## Ta3N5 (Cmcm), Ce on Ta's site, on the 4c site with 6 N neighbours at a mean 2.08 Å
hybrid DFT (HSE06) results
remark: this charge state isn't settled
nearest-neighbour Ce–N distance, charge state +3: 2.25 angstrom
cerium displacement from the lattice site in the +3 charge state: 0.27 angstrom
nearest-neighbour Ce–N distance, charge state +2: 2.25 angstrom
cerium displacement from the lattice site in the +2 charge state: 0.25 angstrom
nearest-neighbour Ce–N distance, charge state -1: 2.16 angstrom
cerium displacement from the lattice site in the -1 charge state: 0.07 angstrom

## CN4Si2 (Aea2, no. 41), Ce_C defect
DFT (r2SCAN) results
remark: this charge state isn't settled
nearest-neighbour Ce–N distance, charge state +4: 2.50 angstrom
cerium displacement from the lattice site in the +4 charge state: 2.30 angstrom
nearest-neighbour Ce–N distance, charge state +3: 2.42 angstrom
cerium displacement from the lattice site in the +3 charge state: 2.24 angstrom
nearest-neighbour Ce–N distance, charge state +1: 1.99 angstrom
cerium displacement from the lattice site in the +1 charge state: 1.75 angstrom

## Al7BN8 (Cm), Ce on Al's site, an ordered alloy, on the 4b site with 4 N neighbours at a mean 1.90 Å
hybrid DFT (HSE06) results
nearest-neighbour Ce–N distance, charge state -1: 2.23 angstrom
cerium displacement from the lattice site in the -1 charge state: 0.27 angstrom
nearest-neighbour Ce–N distance, charge state -2: 2.25 angstrom
cerium displacement from the lattice site in the -2 charge state: 0.27 angstrom